DFT results

We ran ωB97X-D3(BJ) on the gas-phase ReF₆···AlCl₃ adduct formed prior to ligand exchange to ReClF₅ and AlCl₂F (multiplicity = 2) and found that its Re-F distance (bond that the reaction breaks) is 1.94 Å, its Re-F Mayer bond order (bond that the reaction breaks) is 0.65, its Al-Cl distance (bond that the reaction breaks) is 2.10 Å, its Al-Cl Mayer bond order (bond that the reaction breaks) is 1.17, its Re-Cl distance (bond that the reaction forms) is 4.05 Å and its Re-Cl Mayer bond order (bond that the reaction forms) is 0.03.